Simulation summary

| compound | space group | functional | remark | result |
|---|---|---|---|---|
| Si: silicon with 3 Si removed, in charge state −2, structure 9f13fd | - | r2SCAN meta-GGA | - | ΔE vs. initial structure -1.84 eV |
| Ac2SnTe | R-3m | r2SCAN meta-GGA | - | magnetization M 0.00 μB/atom |
| monoclinic Sc2Hf | #12 | r2SCAN meta-GGA | - | volumetric mass density 6.25 g/cm^3; cohesive energy 4.79 eV per atom; DOS at the Fermi level 0.754 per eV per atom |
| cubic Yb3PtN | #221 | r2SCAN+rVV10 | - | ΔH_f -1.13 eV per atom |
| monoclinic YBiO4 | #15 | r2SCAN+rVV10 | - | ΔH_f -2.28 eV per atom |
| hexagonal Ba3ScTe2S3(21-30) surface | #193 | r2SCAN+rVV10 | - | surface energy per unit area 0.65 J m⁻² |
| tetragonal Pd4Zn | #87 | r2SCAN meta-GGA | - | ΔH_f -0.29 eV per atom |
| MoS2, doped with 10^19.5 cm⁻³ Ta, grown at 925 °C with anion share 0.7 and 10^−3.5 bar of hydrogen, annealed at 425 °C | - | VASP (PBEsol with hybrid band edges) | hydrogen from H2 or its compound with the anion, whichever gives it the lower chemical potential | base-10 logarithm of the hole concentration per cm³ 18.20; log₁₀ of the solubility C_sol in cm⁻³ 20.57; dopant supersaturation -0.643 eV |